First-principles data

Zr2WTi2C5 (#160), neutral W vacancy, 40-atom host supercell by r2SCAN → density of states within about 0.4 eV of the Fermi energy 0.222 states/eV per atom
Ca3MgIn12 (P4/mmm), neutral Ca vacancy (site 1 of 2), 32-atom cell by r2SCAN → density of states within about 0.4 eV of the Fermi energy 0.471 states/eV per atom